hexagonal MoN(112̄0) on a monoclinic MoO₂(101̄) substrate was studied in r²SCAN+rVV10, where its W_sep equals 2.74 J m⁻², its minimum interfacial distance equals 1.89 Å and its work function of MoN minus that of MoO₂ equals -0.774 eV.

Immm Na2PtO2(001) on Fd-3m Ge(110) was studied in r²SCAN+rVV10, where its W_sep equals 0.502 J m⁻², its minimum interfacial distance equals 3.01 Å and its interface dipole equals -1.83 eV.

tetragonal FeNi(001) on an orthorhombic TiSi(110) substrate was studied in r²SCAN+rVV10, where its W_sep equals 4.24 J m⁻², its minimum interfacial distance equals 2.23 Å and its work function of FeNi minus that of TiSi equals 0.438 eV.

hexagonal TaB₂(0001) on an orthorhombic ZnSiN₂(010) substrate was studied in r²SCAN+rVV10 (remark: this method failed a lab check: work of separation), where its W_sep equals 3.30 J m⁻².

Within r²SCAN+rVV10, cubic Ta(110) on a cubic Cu(110) substrate, lattice match 4 is found to have a W_sep of 3.76 J m⁻², a minimum interfacial distance of 2.42 Å and a work function of Ta minus that of Cu of 0.351 eV.

Within r²SCAN+rVV10, orthorhombic Co₂Si(001) on a cubic LaS(100) substrate is found to have a W_sep of 2.31 J m⁻², a minimum interfacial distance of 2.26 Å and a work function of Co₂Si minus that of LaS of 2.73 eV.

Within r²SCAN+rVV10, Fm-3m Pt(100) on Fdd2 Ba3P4(010) (remark: this method failed a lab check: work of separation) is found to have a W_sep of 2.67 J m⁻².

Within r²SCAN+rVV10, cubic Sr₃BiN(100) on a cubic SrO(100) substrate is found to have a W_sep of 0.775 J m⁻², a minimum interfacial distance of 2.51 Å and an interface dipole of 0.556 eV.

monoclinic GdTaO₄(001) on an orthorhombic YScO₃(100) substrate was studied in r²SCAN+rVV10, where its W_sep equals 1.80 J m⁻², its minimum interfacial distance equals 2.15 Å and its interface dipole equals 0.807 eV.

Pnna BiTaO4(110) on P63mc AlN(10-10), fit 2 was studied in r²SCAN+rVV10, where its W_sep equals 2.35 J m⁻², its minimum interfacial distance equals 1.74 Å and its interface dipole equals 0.104 eV.

Within r²SCAN+rVV10, hexagonal AlN(112̄0) on an orthorhombic RuAl₂(101) substrate is found to have a W_sep of 2.26 J m⁻², a minimum interfacial distance of 1.89 Å and an interface dipole of -0.582 eV.

Within r²SCAN+rVV10, cubic Ca₃SnO(110) on a cubic ZnTe(110) substrate is found to have a W_sep of 0.715 J m⁻², a minimum interfacial distance of 2.52 Å and an interface dipole of -1.71 eV.

Within r²SCAN+rVV10, cubic Cu₃Au(100) on a tetragonal AgTcO₄(001) substrate (remark: this method failed a lab check: work of separation) is found to have a W_sep of 1.66 J m⁻².

tetragonal Zr₂Si(001) on a tetragonal Hf₂Si(001) substrate was studied in r²SCAN+rVV10, where its W_sep equals 5.09 J m⁻², its minimum interfacial distance equals 2.58 Å and its work function of Zr₂Si minus that of Hf₂Si equals 0.471 eV.

cubic Xe(110) on an orthorhombic Mg₂PN₃(100) substrate was studied in r²SCAN+rVV10, where its W_sep equals 0.161 J m⁻², its minimum interfacial distance equals 3.24 Å and its interface dipole equals -0.355 eV.

Within r²SCAN+rVV10, Fm-3m BaTe(100) on Pnma LaYO3(100) is found to have a W_sep of 0.667 J m⁻², a minimum interfacial distance of 2.54 Å and an interface dipole of -0.124 eV.

Within r²SCAN+rVV10, tetragonal Pb₂ZrTiO₆(110) [perovskite (100)] on an orthorhombic SiSe₂(110) substrate, lattice match 2 is found to have a W_sep of 0.312 J m⁻², a minimum interfacial distance of 2.88 Å and an interface dipole of 0.250 eV.

tetragonal InGaAs₂(100) [zincblende (110)] on a tetragonal CsAuCl₃(112) substrate was studied in r²SCAN+rVV10, where its W_sep equals 0.848 J m⁻², its minimum interfacial distance equals 2.24 Å and its interface dipole equals -0.359 eV.

Within r²SCAN+rVV10, orthorhombic Y₄C₅(010) on a tetragonal Nb₄O₅(100) substrate is found to have a W_sep of 3.35 J m⁻², a minimum interfacial distance of 1.99 Å and a work function of Y₄C₅ minus that of Nb₄O₅ of -1.29 eV.

Within r²SCAN+rVV10, rhombohedral NaYS₂(0001) on a cubic BaS(100) substrate, lattice match 2 is found to have a W_sep of 0.479 J m⁻², a minimum interfacial distance of 2.60 Å and an interface dipole of -1.04 eV.

Within r²SCAN+rVV10, cubic Mo(110) on a rhombohedral InGaZnO₄(112̄0) substrate (remark: this method failed a lab check: work of separation) is found to have a W_sep of 2.41 J m⁻².

Within r²SCAN+rVV10, tetragonal ThOTe(001) on a monoclinic Ga₂O₃(100) substrate is found to have a W_sep of 0.343 J m⁻², a minimum interfacial distance of 3.19 Å and an interface dipole of -0.384 eV.

Within r²SCAN+rVV10, hexagonal AlTi₄N₃(0001) on a cubic CeO₂(111) substrate (remark: this method failed a lab check: work of separation) is found to have a W_sep of 3.67 J m⁻².

Pt₃Sn(111) deposited on TiO₂(100) (rutile structure) was studied in r²SCAN+rVV10 (remark: this method failed a lab check: a work of adhesion's change between two substrates), where its W_sep equals 0.420 J m⁻², its effective work of adhesion min(W_sep, 2γ_metal) equals 0.418 J m⁻² and its contact angle equals 139 degrees.